{"formula": "Mo1.5V1.5Ge", "sg": "Pm-3n", "case": "random alloy", "xc": "DFT (r2SCAN)", "mixing enthalpy ΔH_mix [meV/atom]": -66.5, "Ω (regular solution model) [eV per shared site]": -0.355, "total spin moment per atom [μB/atom]": 0.00, "ρ_calc [g/cm³]": 8.62, "departure of the cell volume from Vegard's law (positive if larger) [%]": -0.1}
{"formula": "HfZrN (73.3% Hf)", "sg": "Fm3̄m, #225", "case": "random solid solution", "xc": "DFT (r2SCAN)", "mixing enthalpy ΔH_mix [meV/atom]": -4.6, "Ω (regular solution model) [eV per shared site]": -0.047, "ρ_calc [g/cm³]": 11.99, "departure of the cell volume from Vegard's law (positive if larger) [%]": 0.1}
{"formula": "Zr₀.₂₅Y₀.₇₅B₁₂", "sg": "Fm3̄m, #225", "case": "random solid solution", "xc": "DFT (r2SCAN)", "mixing enthalpy ΔH_mix [meV/atom]": -2.9, "Ω (regular solution model) [eV per shared site]": -0.201, "ρ_calc [g/cm³]": 3.50, "departure of the cell volume from Vegard's law (positive if larger) [%]": 0.0}
{"formula": "Mo₁.₂₅Ta₃.₇₅Si₃", "sg": "I4/mcm, #140", "case": "random solid solution", "xc": "DFT (r2SCAN)", "mixing enthalpy ΔH_mix [meV/atom]": -7.4, "Ω (regular solution model) [eV per shared site]": -0.063, "ρ_calc [g/cm³]": 11.91, "departure of the cell volume from Vegard's law (positive if larger) [%]": 0.0}
{"formula": "HgCdTe (11.4% Hg)", "sg": "F4̄3m, #216", "case": "random solid solution", "xc": "r²SCAN+rVV10", "mixing enthalpy ΔH_mix [meV/atom]": 1.5, "Ω (regular solution model) [eV per shared site]": 0.029, "ρ_calc [g/cm³]": 6.00, "departure of the cell volume from Vegard's law (positive if larger) [%]": -0.1}
{"formula": "ZrTeS", "sg": "P3̄m1, #164", "case": "random solid solution", "xc": "r²SCAN+rVV10", "mixing enthalpy ΔH_mix [meV/atom]": 20.8, "Ω (regular solution model) [eV per shared site]": 0.125, "ρ_calc [g/cm³]": 4.98, "departure of the cell volume from Vegard's law (positive if larger) [%]": 4.6}
{"formula": "NbNi0.5Cr0.5P", "sg": "Pnma", "case": "random alloy", "xc": "DFT (r2SCAN)", "mixing enthalpy ΔH_mix [meV/atom]": 19.1, "Ω (regular solution model) [eV per shared site]": 0.229, "total spin moment per atom [μB/atom]": 0.20, "ρ_calc [g/cm³]": 7.52, "departure of the cell volume from Vegard's law (positive if larger) [%]": -0.5}
{"formula": "Sr₃V₀.₂₅Ti₁.₇₅O₇", "sg": "I4/mmm, #139", "case": "random solid solution", "xc": "r²SCAN+U", "mixing enthalpy ΔH_mix [meV/atom]": -1.6, "Ω (regular solution model) [eV per shared site]": -0.090, "total spin moment per atom [μB/atom]": 0.00, "ρ_calc [g/cm³]": 5.06, "departure of the cell volume from Vegard's law (positive if larger) [%]": 0.0}
{"formula": "InGaAs (75.6% In)", "sg": "F4̄3m, #216", "case": "random solid solution", "xc": "r²SCAN+rVV10", "mixing enthalpy ΔH_mix [meV/atom]": 12.3, "Ω (regular solution model) [eV per shared site]": 0.133, "ρ_calc [g/cm³]": 5.57, "departure of the cell volume from Vegard's law (positive if larger) [%]": -0.1}
{"formula": "(Bi₀.₈₇₅Ir₀.₁₂₅)₂Te₃", "sg": "R3̄m, #166", "case": "random solid solution", "xc": "r²SCAN+rVV10", "mixing enthalpy ΔH_mix [meV/atom]": 11.8, "Ω (regular solution model) [eV per shared site]": 0.269, "ρ_calc [g/cm³]": 7.83, "departure of the cell volume from Vegard's law (positive if larger) [%]": 1.3}
{"formula": "SrZr₀.₅Sn₀.₅O₃", "sg": "Pnma, #62", "case": "random solid solution", "xc": "DFT (r2SCAN)", "mixing enthalpy ΔH_mix [meV/atom]": -7.9, "Ω (regular solution model) [eV per shared site]": -0.159, "ρ_calc [g/cm³]": 5.88, "departure of the cell volume from Vegard's law (positive if larger) [%]": 0.1}
{"formula": "CuW₀.₂₅Mo₀.₇₅O₄", "sg": "P1̄, #2", "case": "random solid solution", "xc": "DFT (r2SCAN)", "mixing enthalpy ΔH_mix [meV/atom]": 0.2, "Ω (regular solution model) [eV per shared site]": 0.007, "total spin moment per atom [μB/atom]": 0.00, "ρ_calc [g/cm³]": 6.10, "departure of the cell volume from Vegard's law (positive if larger) [%]": 0.0}
{"formula": "W₀.₇₄₄Te₀.₂₅₆S₂", "sg": "R3m, #160", "case": "random solid solution", "xc": "r²SCAN+rVV10", "mixing enthalpy ΔH_mix [meV/atom]": 124.1, "Ω (regular solution model) [eV per shared site]": 1.953, "ρ_calc [g/cm³]": 6.46, "departure of the cell volume from Vegard's law (positive if larger) [%]": 2.3}
{"formula": "ZnGe(As₀.₃₇₅P₀.₆₂₅)₂", "sg": "I4̄2d, #122", "case": "random solid solution", "xc": "DFT (r2SCAN)", "mixing enthalpy ΔH_mix [meV/atom]": 5.4, "Ω (regular solution model) [eV per shared site]": 0.046, "ρ_calc [g/cm³]": 4.64, "departure of the cell volume from Vegard's law (positive if larger) [%]": -0.1}
{"formula": "Pd0.75Pt0.25Si", "sg": "Pnma", "case": "random alloy", "xc": "DFT (r2SCAN)", "mixing enthalpy ΔH_mix [meV/atom]": -7.1, "Ω (regular solution model) [eV per shared site]": -0.076, "ρ_calc [g/cm³]": 8.76, "departure of the cell volume from Vegard's law (positive if larger) [%]": 0.0}
{"formula": "CdSiAs0.214P1.786", "sg": "I-42d", "case": "random alloy", "xc": "DFT (r2SCAN)", "mixing enthalpy ΔH_mix [meV/atom]": 2.1, "Ω (regular solution model) [eV per shared site]": 0.044, "ρ_calc [g/cm³]": 4.09, "departure of the cell volume from Vegard's law (positive if larger) [%]": 0.0}